DFT results

r2SCAN predicts that H interstitial defect in a-In-Ga-Sn-Zn-O (In:Ga:Sn:Zn = 2:1:1:2 at.) (145-atom sample no. 1) (remark: a learned potential made the glass; not checked against measurements; the RPA puts such levels lower in energy) has a charge transition level ε(+1/-1) below the CBM using the lowest-energy site of each charge state (-1 state restricted to the hydride) of -1.30 eV.
r2SCAN predicts that V_O in amorphous In-Zn-O (In:Zn = 1:1 at. ratio) (162-atom sample no. 3) (remark: a learned potential made the glass; not checked against measurements; the RPA puts such levels lower in energy; the neutral vacancy may ionise in a larger cell) has a defect level +2/0 below EC (positive = below the CBM), with each charge state at its minimum-energy site of -0.82 eV.
DD-PBE0 predicts that interstitial H in amorphous Sn-Zn oxide (Sn:Zn = 1:1) (155-atom sample no. 2) (remark: a learned potential made the glass; not checked against measurements) has a defect level +1/-1 below EC (positive = below the CBM), with each charge state at its minimum-energy site of -0.21 eV.
DD-PBE0 gives interstitial O in a-InGaZnO4 at a reduced density of 4.75 g/cm³ (at a site where it rests at charge 0 as a peroxide ion, with O bonded to Ga at 1.90 Å, In at 2.28 Å, and O bonded to Zn at 2.15 Å, In at 2.25 Å, In at 2.26 Å) (remark: a learned potential made the glass; not checked against measurements, and a related check on crystals missed; one site in one model; includes a lasting rearrangement of the glass) a trap depth Ec − Et (0/-2) of 1.90 eV.